PbSiGe2 (P-4m2) (in the SnSiGe2 lattice) was studied in r2SCAN meta-GGA, where its lowest optical-branch frequency at the BZ center (negative for an imaginary mode) equals 45.90 cm-1.
ZrPtS2Se2 (P2/m) was studied in PBE+D3(BJ), where its lowest optical-branch frequency at the BZ center (negative for an imaginary mode) equals -124.7 cm-1.